crystal  case  method  remark  result
elementary step MoO2Br2(ads) + Si(ads) → MoO2Br(ads) + SiBr(ads) on Si-terminated Mo3Si(110) at a precoverage of 17.7 Si nm⁻²  1.35 nm² cell  rev-vdW-DF2  this method missed its lab check on clean surfaces' barriers; the surface itself rearranges; the layer rearranges into a higher form than its reference, and a lower one may exist; the search may have missed a lower arrangement of the layer; a lower path, on which other bonds change too, may exist  reverse barrier height, Eb,rev, from products at infinite separation on the surface 0.87 eV; TS energy shift, covered minus clean surface, gas-referenced 0.87 eV
substrate-free ZrO2 film with a thickness of 6 cation layers, cut parallel to the (100) plane of the polar Pca21 crystal  polar axis c, 1×2 cell, bare, doped with 1 Mg for Zr and 1 O vacancy per 51 Å² cell, dopants in the second cation layer  r²SCAN on r²SCAN+rVV10 geometries  not checked against measurements  Mg doping energy relative to NaCl-structure MgO as reactant and monoclinic ZrO2 as product 0.900 eV per Mg; change in the vacuum level difference across the slab relative to the undoped slab (surface closer to the dopants minus surface farther away) 0.19 eV
antipolar orthorhombic (Pbca) ZrO2 with Ga on 6.25% of the cation sites and compensating vacancies on 1.56% of the O sites  clamped to the polar phase's (111) plane at +2% biaxial strain, in its own lowest orientation, one quasi-random Zr30Ga2O63 cell  DFT-PBEsol  not checked against measurements  shortest axis of the pseudocubic unit cell 5.060 Å; intermediate pseudocubic lattice constant 5.110 Å; largest pseudocubic lattice parameter 5.267 Å
Cl added to a regular C-C bond near the SiO2/4H-SiC polar-face interface (model 4)  1.1 Å into the 4H-SiC from interface 1, the Si face, (0001), of 4H-SiC against SiO2  HISS  one site in one model; a metastable level in HSE06; the passivant doesn't stay bonded at the defect; the defect moves or rebonds away from this site; the same calculation in HSE06 missed its lab check  (+1/0) charge transition level above the VBM of 4H-SiC 1.54 eV